Computed values

With r2SCAN, we obtain for CaLaAgAu (F-43m) a dip position in the reflection spectrum of 500 nm and a minimum reflectance of the dip of 35 %.
With r2SCAN, we obtain for Y₂NiPt₃Ga₄ (P-4m2) a volume per atom of 17.9 Å³/atom.
With r2SCAN, we obtain for Cm₂O₂S (P-3m1) a Cm spin moment magnitude (with SOC) of 6.18 μ_B.
With r²SCAN+rVV10, we obtain for RbBiS2 (R3m) an energy separation ΔE to the next valence band of 0.64 eV.
With r2SCAN, we obtain for MgPt₂Ge (Cmcm) a G of 46.6 GPa, a Young's modulus E of 126 GPa, a Poisson coefficient of 0.36, a calculated density of 12.6 g/cm³, a B of 138 GPa and a universal anisotropy index (5G_V/GR + KV/KR − 6) of 0.93.
With r²SCAN+rVV10, we obtain for Tl₂Pb₃USe₆ (C2/m) an absolute value of the spin moment μS at the U site (SOC included) of 1.88 μ_B.
Calculations on Sc₁₁Ir₄In₉ (Cmmm) with r2SCAN yield a formation energy of -0.76 eV per atom.
With r2SCAN, we obtain for Sc₆NiTe₂ (P-62m) a saturation magnetization of 0.041 T and a spin polarization at EF of -19 %.
Calculations on C4H14F5InN2 (Ibam) with r²SCAN+rVV10 yield an electron occupation of the 5p subshell per indium atom of 0.5, an In 5p-band center vs. VBM (occupied states) of -2.16 eV, an electron occupation of the 2p subshell per carbon atom of 3.1, a C 2p-band center vs. VBM (occupied states) of -2.94 eV, an electron occupation of the 2p subshell per fluorine atom of 5.7 and a F 2p-band center vs. VBM (occupied states) of -1.05 eV.
Calculations on TlGa₃I₄ (Cmmm) with r²SCAN+rVV10 yield an electron occupation of the 6s subshell per thallium atom of 2.0, a Tl 6s-band center vs. VBM (occupied states) of -4.82 eV, an electron occupation of the 6p subshell per thallium atom of 1.0, an electron occupation of the 4s subshell per gallium atom of 1.9, a Ga 4s-band center vs. VBM (occupied states) of -4.06 eV and an electron occupation of the 4p subshell per gallium atom of 1.1.
With r2SCAN, we obtain for YMnAl5 (P4/mmm) an average atomic basin volume of yttrium from Bader analysis of 15.4 Å3, an average atomic basin volume of manganese from Bader analysis of 23.9 Å3 and an average atomic basin volume of aluminum from Bader analysis of 17.6 Å3.
Calculations on Cr2CoIr (I4/mmm) with r2SCAN yield an electron occupation of the 3d subshell per chromium atom of 5.0, a band center ε_3d − EF of occupied Cr states of -2.02 eV, an electron occupation of the 3d subshell per cobalt atom of 7.7, a band center ε_3d − EF of occupied Co states of -2.42 eV, an electron occupation of the 5d subshell per iridium atom of 8.0 and a band center ε_5d − EF of occupied Ir states of -3.36 eV.
With r²SCAN+rVV10, we obtain for Cs2NaCmAt6 (Fm-3m) a Cm spin moment magnitude (with SOC) of 6.67 μ_B.
With r2SCAN, we obtain for La₂Ag₃Sn₆ (Cmcm) a formation energy of -0.43 eV per atom.
With r2SCAN, we obtain for CoRuZnGa (I-4m2) a cobalt 3d density of states at the Fermi energy per eV per cobalt atom of 0.37, a ruthenium 4d density of states at the Fermi energy per eV per ruthenium atom of 0.84, a zinc 3d density of states at the Fermi energy per eV per zinc atom of 0.020, a gallium 4s density of states at the Fermi energy per eV per gallium atom of 0.040 and a gallium 4p density of states at the Fermi energy per eV per gallium atom of 0.17.
With r2SCAN, we obtain for Sc₄RuIr₂ (R-3m) an interband contribution to ε2 at 3 eV of 15 and an interband contribution to ε2 at 5 eV of 13.